DFT results

At the r2SCAN+U level, the (211) surface of Sr4MnTi3O12 (strontium manganese titanium oxide) (space group Im-3m) shows an energy of adsorption E_ad of H bound to an anion of -1.54 eV.
According to r2SCAN meta-GGA, Sm2Si2O7 (space group Fd-3m) (remark: 4f moments left out) has a magnetic moment of 0.0 μB per atom.
At the HSE06 hybrid DFT level, SrSi7As10 (space group P1) shows a theoretical electronic band gap of 1.3 eV.
According to the study of adsorption in HSE06+D4 (starting from r2SCAN's structures), the (100) surface of BaSr(O2)2 (space group C2/m) has a fluorine adsorption energy E_ads at the HSE06-D4 level of 0.618 eV.
At the r2SCAN meta-GGA level, Eu2VO4 (europium vanadium oxide) (space group I4/mmm) shows a formation enthalpy of -3.1 eV atom⁻¹.
According to r2SCAN meta-GGA, TiMoB2 (titanium molybdenum boride) (space group Amm2) has a formation enthalpy of -0.9 eV atom⁻¹.
At the r2SCAN+rVV10 level, In3Se (indium selenide) (space group R-3m) shows a magnetic moment of 0.0 μB per atom.
According to r2SCAN+rVV10, V3Ni (space group Pm-3n) has a maximum local magnetic moment of 0.41 μ_B, a magnetisation μ_0M of 0.00 T, a magnitude of the spin polarization at the Fermi level of 0.00 % and an energy of the lowest non-ferromagnetic order relative to the ferromagnetic state of -6 meV per magnetic atom.